amorphous Si3N4 slab bearing 4.3 NH2 and 4.3 NH per square nanometer of surface, etch step (*N)SiF3 + HF(g) + NH3(g) → *NH + NH3(g) + SiF4(g) (HF breaking the last Si-N back bond, with NH3 as the proton's relay; once the site has reacted with 2 HF; the site also has a dative bond to *NH2), Si site with initial bond lengths Si–F 1.61, 1.61 and 1.63 Å, Si–N 1.73 and 2.15 Å, cleavage of the 1.73 Å bond, 1.16 nm² surface cell by r2SCAN+rVV10 (remark: one patch of a glass that a learned potential made; one site of one small amorphous model; the surface is metastable, as it has a lower form) -> pre-reaction highest occupied energy level of the slab with respect to vacuum -4.94 eV, pre-reaction lowest unoccupied energy level of the slab with respect to vacuum -0.98 eV
α-cristobalite SiO2(101) with 4.9 single silanols per nm², etch step (*O)3Si(OCH3) + HF(g) + H2O(g) → (*O)3SiF + CH3OH(g) + H2O(g) (HF replacing OCH3, with H2O as the proton's relay), 1.63 nm² cell by r2SCAN+rVV10 -> pre-reaction highest occupied energy level of the slab with respect to vacuum -7.68 eV, pre-reaction lowest unoccupied energy level of the slab with respect to vacuum -1.42 eV, highest occupied energy level of the slab relative to vacuum after the reaction step and removal of any gaseous product -8.19 eV, E_LUMO − E_vac of the slab (after the step, any gaseous product desorbed) -1.58 eV
Si(110), with one H on each top Si atom, etch step (*Si)(*SiH)2Si(OH) + H2O(g) → (*Si)(*SiH)Si(OH)2 + *SiH2 (H2O breaking the Si-Si chain bond), 1.25 nm² cell by r2SCAN+rVV10 (remark: its k-points omit Γ, so the gap may be too wide) -> pre-reaction highest occupied energy level of the slab with respect to vacuum -5.38 eV, pre-reaction lowest unoccupied energy level of the slab with respect to vacuum -3.31 eV
Ge(100)-(2×1), with one H on each dimer atom, etch step (*Ge)2(*GeH)GeH + H2O(g) + H2O(g) → (*Ge)2GeH(OH) + *GeH2 + H2O(g) (H2O breaking the Ge-Ge dimer bond, with a second H2O as the proton's relay), 1.28 nm² cell by r2SCAN+rVV10 (remark: its k-points omit Γ, so the gap may be too wide) -> pre-reaction highest occupied energy level of the slab with respect to vacuum -4.92 eV, pre-reaction lowest unoccupied energy level of the slab with respect to vacuum -3.54 eV, highest occupied energy level of the slab relative to vacuum after the reaction step and removal of any gaseous product -4.80 eV, E_LUMO − E_vac of the slab (after the step, any gaseous product desorbed) -3.31 eV